[DFT (PBE)] K₂TaNbO₆ (space group Pm, No. 6), -1.5% (001) biaxial strain (remark: doubtful): hole effective mass (harmonic mean over directions) = 1.450 mₑ
[DFT (PBE)] Ta₂O₅ (space group Pbam, No. 55) (remark: doubtful): hole effective mass (harmonic mean over directions) = 4.582 mₑ
[DFT (PBE)] Zn₂SnSiO₆ (space group R3, No. 146): hole effective mass (harmonic mean over directions) = 2.865 mₑ
[DFT (PBEsol)] Sr₂HfZrO₆ (space group P4/mcc, No. 124) (remark: doubtful): hole effective mass (harmonic mean over directions) = 0.901 mₑ
[DFT (r2SCAN)] Cd2TiSnO6 (space group R3), +2% biaxial strain in the (0001) plane, other dimensions held (remark: doubtful): hole effective mass (harmonic mean over directions) = 1.536 mₑ
[DFT (r2SCAN)] matlockite-type BaFI, under uniaxial strain of -2.25% in the [110] direction (remark: doubtful: it relaxed to a cell whose proportions differ from the given one's by over 8%): hole effective mass (harmonic mean over directions) = 1.007 mₑ, elastic strain energy = 2.084 meV atom⁻¹, uniaxial stress (tension positive) = -0.989 GPa
[DFT (r2SCAN)] InGaAlN3 (space group Cc): hole effective mass (harmonic mean over directions) = 0.484 mₑ
[DFT (PBEsol)] CSiO₄ (space group P2₁, No. 4): hole effective mass (harmonic mean over directions) = 2.591 mₑ, Voigt–Reuss–Hill shear modulus = 67.03 GPa, Hill-averaged Young's modulus = 145.8 GPa
[rSCAN] InAlO₃ (space group P6₃/mmc, No. 194), external pressure of 1.5 GPa: hole effective mass (harmonic mean over directions) = 1.489 mₑ
[DFT (r2SCAN)] ZrO₂ (space group Pca2₁, No. 29), +1% (001) biaxial strain: hole effective mass (harmonic mean over directions) = 1.935 mₑ, elastic strain energy = 3.029 meV atom⁻¹, mean in-plane stress σ∥ (positive = tensile) = 4.144 GPa
[DFT (r2SCAN)] Sn5CdO6 (space group Cm) (remark: doubtful): hole effective mass (harmonic mean over directions) = 1.455 mₑ
[DFT (PBE)] rock salt RbH (space group Fm3̄m, No. 225): hole effective mass (harmonic mean over directions) = 0.962 mₑ
[DFT (PBEsol)] SnSi₄Ge₅ (space group I4̄, No. 82), under uniaxial strain of +2% in the [100] direction: hole effective mass (harmonic mean over directions) = 0.111 mₑ, elastic strain energy = 2.936 meV atom⁻¹, uniaxial stress (tension positive) = 2.130 GPa
[DFT (r2SCAN)] TlYS₂ (space group R3̄m, No. 166): hole effective mass (harmonic mean over directions) = 0.355 mₑ, Tm = 1509 K
[DFT (r2SCAN)] Na₃LiBr₄ (space group P4̄3m, No. 215) (remark: doubtful): hole effective mass (harmonic mean over directions) = 1.832 mₑ
[DFT (PBE)] Pd₃Nb₂Se₈ (space group Pbam, No. 55): hole effective mass (harmonic mean over directions) = 0.832 mₑ
[DFT (LDA)] As₂Se₃ (space group C2/m, No. 12), under uniaxial strain of +2% in the [001] direction (remark: doubtful: the k-points may have missed a band edge, or a crossing of bands): hole effective mass (harmonic mean over directions) = 0.226 mₑ
[rev-vdW-DF2] InGaAsCl (space group R3m, No. 160): hole effective mass (harmonic mean over directions) = 0.277 mₑ
[GLLB-SC] TaVO₅ (space group Pmm2, No. 25), shear strain of +4.5% between the [010] and [001] directions: hole effective mass (harmonic mean over directions) = 3.439 mₑ
[DFT (LDA)] ScYAl₂O₆ (space group P3̄m1, No. 164): hole effective mass (harmonic mean over directions) = 1.106 mₑ
[DFT (LDA)] CdMnS₂ (space group Cm, No. 8), under uniaxial strain of +2.4% in the [100] direction, other dimensions fixed (remark: doubtful): hole effective mass (harmonic mean over directions) = 0.780 mₑ
[DFT (PBEsol)] 2H-CuGaO₂, +1% (0001) biaxial strain (remark: doubtful): hole effective mass (harmonic mean over directions) = 3.247 mₑ
[TPSS] CsNbO₃ (space group Amm2, No. 38) (remark: doubtful): hole effective mass (harmonic mean over directions) = 3.892 mₑ
[DFT (PBEsol)] CdPbSTe (space group P3m1): hole effective mass (harmonic mean over directions) = 0.391 mₑ
[DFT (r2SCAN)] In₂GaAlP₄ (space group P4̄m2, No. 115), -0.5% (001) biaxial strain: hole effective mass (harmonic mean over directions) = 0.244 mₑ, elastic strain energy = 0.454 meV atom⁻¹, mean in-plane stress σ∥ (positive = tensile) = -0.595 GPa
[TPSS] ScAlO₃ (space group C2/c, No. 15), external pressure of 8 GPa: hole effective mass (harmonic mean over directions) = 0.911 mₑ
[DFT (PBEsol)] Cd₆S₃Se₂Te (space group Cm, No. 8): hole effective mass (harmonic mean over directions) = 0.213 mₑ
[DFT (LDA)] KLuS₂ (space group R3̄m, No. 166), external pressure of 1 GPa: hole effective mass (harmonic mean over directions) = 0.443 mₑ
[r²SCAN+D3(BJ)] In₂Ga₂Se₃Te (space group P3m1, No. 156) (remark: doubtful: the gap is so narrow that the bands may be inverted): hole effective mass (harmonic mean over directions) = 0.314 mₑ
[GLLB-SC] ScSbSeTe₂, sheet, in-plane strain: +1%, biaxial: hole effective mass (harmonic mean over directions) = 0.267 mₑ
[r²SCAN+rVV10] WMoS3Se (space group Cm): hole effective mass (harmonic mean over directions) = 0.688 mₑ
[DFT (PBE)] Li2TiMoO6 (space group R3), +1.5% biaxial strain in the (11-20) plane: hole effective mass (harmonic mean over directions) = 2.218 mₑ, elastic strain energy = 2.661 meV atom⁻¹, mean in-plane stress σ∥ (positive = tensile) = 2.803 GPa